First-principles data

According to r2SCAN+rVV10, Fm-3m CdO(100) on P63/mmc MoSe2(0001) has a work of separation of 0.555 J/m², a shortest distance across of 3.05 Å and an interface dipole of -0.0132 eV. According to r2SCAN+rVV10, CrGeTe3(0001) covered by Ge(111) has a work of separation of 0.616 J/m², a shortest distance across of 3.31 Å and an interface dipole of 0.417 eV. At the r2SCAN+rVV10 level, Ca3SiO(110) covered by Li2O(111) shows a work of separation of 0.550 J/m², a shortest distance across of 2.43 Å and an interface dipole of -1.28 eV. At the r2SCAN+rVV10 level, SrCN2(01-12) covered by ZnSe(110) shows a work of separation of 0.911 J/m², a shortest distance across of 2.14 Å and an interface dipole of 2.61 eV. According to r2SCAN+rVV10, Ni(001) in contact with bixbyite-structured In2O3(110) (remark: this method failed a lab check: a work of adhesion's change between two substrates) has a work of separation of 2.22 J/m², a work of adhesion (at most twice the metal's surface energy) of 2.22 J/m² and a contact angle of 104 degrees. At the r2SCAN+rVV10 level, P-3m1 Nd2O3(0001) on I4/mmm Bi2O2Se(101) shows a work of separation of 0.502 J/m², a shortest distance across of 2.22 Å and an interface dipole of 0.997 eV. According to r2SCAN+rVV10, KDyS2(10-14) covered by KYS2(10-14) has a work of separation of 1.11 J/m², a shortest distance across of 2.76 Å and an interface dipole of -0.0131 eV. At the r2SCAN+rVV10 level, Ba2ZnO3(001) covered by BeSe(110) shows a work of separation of 1.40 J/m², a shortest distance across of 1.47 Å and an interface dipole of 2.43 eV. At the r2SCAN+rVV10 level, Pt(001) in contact with Nb2O5(110) (remark: this method failed a lab check: a work of adhesion's change between two substrates) shows a work of separation of 1.11 J/m², a work of adhesion (at most twice the metal's surface energy) of 1.11 J/m² and a contact angle of 124 degrees. At the r2SCAN+rVV10 level, Ge4As2Te7(0001) covered by CrGeTe3(0001) shows a work of separation of 0.327 J/m², a shortest distance across of 3.89 Å and an interface dipole of 0.311 eV. According to r2SCAN+rVV10, Fm-3m Al(110) on Fm-3m NaI(110), fit 3 (remark: this method failed a lab check: work of separation) has a work of separation of 0.307 J/m². At the r2SCAN+rVV10 level, PtSi(101) covered by NiSi(001) shows a work of separation of 2.79 J/m², a shortest distance across of 2.29 Å and a contact potential of -0.460 eV. At the r2SCAN+rVV10 level, SnO2(100) covered by Ir(110) (remark: this method failed a lab check: work of separation) shows a work of separation of 2.36 J/m². At the r2SCAN+rVV10 level, NiSi(001) covered by TaC(100), lattice match 2 shows a work of separation of 2.23 J/m², a shortest distance across of 1.89 Å and a contact potential of -0.880 eV. At the r2SCAN+rVV10 level, PrHg(100) covered by IrO2(110), lattice match 4 shows a work of separation of 5.01 J/m², a shortest distance across of 2.16 Å and a contact potential of 2.89 eV. According to r2SCAN+rVV10, orthorhombic BiVO4(010) covered by cubic ZnS(110) has a work of separation of 0.415 J/m², a shortest distance across of 2.04 Å and an interface dipole of 0.312 eV. At the r2SCAN+rVV10 level, cubic ZnS(100) covered by MoB2(10-14) (remark: this method failed a lab check: work of separation) shows a work of separation of 1.51 J/m². At the r2SCAN+rVV10 level, Ba3SiO5(001) covered by c-BN(100) shows a work of separation of 2.47 J/m², a shortest distance across of 1.43 Å and an interface dipole of 5.78 eV. According to r2SCAN+rVV10, Fm-3m Na2S(111) on P-3m1 CaMg2Sb2(0001) has a work of separation of 1.00 J/m², a shortest distance across of 2.54 Å and an interface dipole of -1.75 eV. According to r2SCAN+rVV10, I4/mcm Ni2B(211) on F-43m ZnS(110) (remark: this method failed a lab check: work of separation) has a work of separation of 1.57 J/m². At the r2SCAN+rVV10 level, monoclinic HfO2(11-1) covered by Nb2B3(010) (remark: this method failed a lab check: work of separation) shows a work of separation of 2.16 J/m². At the r2SCAN+rVV10 level, tetragonal PbTiO3(100) covered by LiF(100) shows a work of separation of 1.33 J/m², a shortest distance across of 2.08 Å and an interface dipole of -0.606 eV. According to r2SCAN+rVV10, BaBiO3(20-1) covered by WS2(0001) has a work of separation of 0.274 J/m², a shortest distance across of 3.19 Å and an interface dipole of 0.745 eV. According to r2SCAN+rVV10, CaO(100) covered by ZrTe(10-10) (remark: this method failed a lab check: work of separation) has a work of separation of 0.348 J/m².